Calculated properties

cubic PtIn6Si2O9 [Fm-3m], electrons by r²SCAN + SOC → Seebeck coefficient at 600 K (doping 1e+18 per cm³) -563 μV/K, Seebeck coefficient at 600 K (doping 1e+19 per cm³) -366 μV/K, Seebeck coefficient at 600 K (doping 1e+20 per cm³) -180 μV/K, Seebeck coefficient at 600 K (doping 1e+21 per cm³) -55 μV/K
RbCuO [I4/mmm], electrons by r²SCAN + SOC → Seebeck coefficient at 600 K (doping 1e+18 per cm³) -561 μV/K, Seebeck coefficient at 600 K (doping 1e+19 per cm³) -365 μV/K, Seebeck coefficient at 600 K (doping 1e+20 per cm³) -186 μV/K, Seebeck coefficient at 600 K (doping 1e+21 per cm³) -57 μV/K
monoclinic Al7BN8 [Cm], holes by HSE06 + SOC → Seebeck coefficient at 600 K (doping 1e+18 per cm³) 692 μV/K, Seebeck coefficient at 600 K (doping 1e+19 per cm³) 495 μV/K, Seebeck coefficient at 600 K (doping 1e+20 per cm³) 305 μV/K, Seebeck coefficient at 600 K (doping 1e+21 per cm³) 161 μV/K
MgSnO3 [R3c], holes by r²SCAN + SOC → Seebeck coefficient at 600 K (doping 1e+18 per cm³) 850 μV/K, Seebeck coefficient at 600 K (doping 1e+19 per cm³) 652 μV/K, Seebeck coefficient at 600 K (doping 1e+20 per cm³) 454 μV/K, Seebeck coefficient at 600 K (doping 1e+21 per cm³) 259 μV/K